formula; space group; system; method; remark; result
Fe3Co4Sn2; No. 164; at the lattice parameters of Fe3Co4Ge2; EV93; -; "DOS within ~0.2 eV of E_F 0.623 states/eV per atom; near-E_F spin polarization -41.54 %; maximum local spin moment 2.801 μ_B"
Hf2Rh6C; No. 225; -; r2SCAN; -; "DOS within ~0.2 eV of E_F 0.651 states/eV per atom; G_H 111.0 GPa; aggregate Young's modulus Y (VRH) 290.3 GPa; elastic constant C11 371.1 GPa; elastic constant C12 191.3 GPa; elastic constant C44 127.9 GPa"
CrSi; No. 198; -; LAK; -; DOS within ~0.2 eV of E_F 0.904 states/eV per atom
MgZnSSe; P2/m; at 3 GPa; PBEsol; -; DOS within ~0.2 eV of E_F 0.169 states/eV per atom
Li4RhAg3; No. 166; -; mBEEF; -; DOS within ~0.2 eV of E_F 0.254 states/eV per atom
UIr2Ge2; No. 139; -; LDA; not the ground state; "DOS within ~0.2 eV of E_F 1.938 states/eV per atom; near-E_F spin polarization 70.03 %; maximum local spin moment 1.794 μ_B"
ZnSc2GeO6; No. 123; -; r2SCAN; -; DOS within ~0.2 eV of E_F 0.138 states/eV per atom
TiRh4Zn2Ge; No. 123; (001) in-plane biaxial strain of +2%, no out-of-plane cell relaxation; r2SCAN+SOC; -; DOS within ~0.2 eV of E_F 0.325 states/eV per atom
W2RuCo5; No. 38; under uniaxial strain of +1.5% in the [010] direction; LDA; -; "DOS within ~0.2 eV of E_F 0.870 states/eV per atom; elastic strain energy 3.633 meV per atom; uniaxial stress (+ tensile, − compressive) 6.347 GPa"
TiWNi2Si4; No. 10; -; LAK; -; DOS within ~0.2 eV of E_F 0.414 states/eV per atom
Ca2LaPt2PdGe3; No. 38; -; vdW-DF-cx; -; DOS within ~0.2 eV of E_F 0.509 states/eV per atom
Ge3Si6C; No. 160; -1% equibiaxial strain in (0001); HLE17; -; DOS within ~0.2 eV of E_F 0.037 states/eV per atom
HfTaAl; No. 194; -; vdW-DF; -; "DOS within ~0.2 eV of E_F 0.397 states/eV per atom; G_H 65.85 GPa; aggregate Young's modulus Y (VRH) 170.7 GPa; elastic constant C11 237.1 GPa; elastic constant C12 119.6 GPa; elastic constant C13 59.66 GPa"
Pd7Si; No. 225; -; r2SCAN; -; DOS within ~0.2 eV of E_F 1.188 states/eV per atom
Ir7Pt; Fmm2; -; PBEsol; -; DOS within ~0.2 eV of E_F 1.240 states/eV per atom
Mn2NiIn3; No. 123; -; SOGGA; -; "DOS within ~0.2 eV of E_F 0.651 states/eV per atom; near-E_F spin polarization -12.54 %; maximum local spin moment 3.009 μ_B; MCA energy (positive for easy-axis anisotropy) 0.136 meV per atom; K_u 1.376 MJ/m³; orbital magnetic moment of the most magnetic element 0.018 μ_B"